- strontium bismuth tantalate [Cmc2₁]: r2SCAN+rVV10 unsigned quadrupole coupling constant (QCC) of Bi 454 MHz, position of the highest-frequency peak in the bismuth NQR spectrum 74.8 MHz, Ta-site V_zz 5.51 ×10²¹ V/m², EFG asymmetry parameter η at the Ta site 0.86, unsigned quadrupole coupling constant (QCC) of Ta 422 MHz, position of the highest-frequency peak in the tantalum NQR spectrum 83.2 MHz